Computed values

Ni₅Pd₄Fe₂ (space group C2/m) by r2SCAN+rVV10 → magnetic moment 1.02 μB per atom
Ni₂Fe₃(100) surface (space group Pmna), 8.0 Å slab by LDA → magnetic moment 1.87 μB per atom
Sn₂Cu₃Co₃ (space group Pmmm) by HISS (remark: doubtful) → magnetic moment 0.63 μB per atom
KCrSeTe (space group R3m), (11-20) surface, 3.9 Å film by HSE06 → magnetic moment 0.75 μB per atom
monoclinic FeAsO₄(010) surface, 12.2 Å slab by r2SCAN (remark: not the ground state) → magnetic moment 0.83 μB per atom
NiCo₂Ta, (100) film, ≈9 Å thick, Co → Ir substitution at the outermost Co sites by r2SCAN → magnetic moment 0.40 μB per atom
ULiN₂(001) surface (space group I4₁/amd), 13.8 Å slab by mBEEF → magnetic moment 0.25 μB per atom
GaTi₃, (111) film, ≈9 Å thick, Ga → Au substitution at the outermost Ga sites by WC → magnetic moment 0.12 μB per atom
RuCs₂F₂Br₄ (space group I4/mmm) by mBEEF → magnetic moment 0.22 μB per atom
MnCuGa (space group P-6m2), (11-20) surface, 4.1 Å film by AM05 → magnetic moment 1.12 μB per atom
Ba2RuO2Se2 (space group C2/m), (010) surface, 4.0 Å film by r2SCAN → magnetic moment 0.29 μB per atom
PbSn₂Fe₂V (space group Cmmm) by r2SCAN → magnetic moment 1.08 μB per atom